First-principles data

[G0W0 from r2SCAN (with r2SCAN's spin-orbit coupling added)] Mo₃Te₂Se₄ in Cm, monoclinic: theoretical least direct gap by G0W0 with spin-orbit coupling = 1.37 eV, theoretical excess of the least direct gap over the band gap by G0W0 with spin-orbit coupling = 0.17 eV
[r2SCAN meta-GGA] ScGa₂RhO₆ in P2₁/m, monoclinic: magnetic moment = 0.00 μB per atom
[r2SCAN+U, with PBEsol+U's ε∞] GdTiMoO6 in Pmc21: highest vibration at Γ, with the longitudinal shift = 870 cm⁻¹, largest principal refractive index = 2.80
[r2SCAN meta-GGA] Ba₂Si₃O₆(TeO₃)₂ in P2₁3, cubic, (110) surface plane: ionization energy = 5.71 eV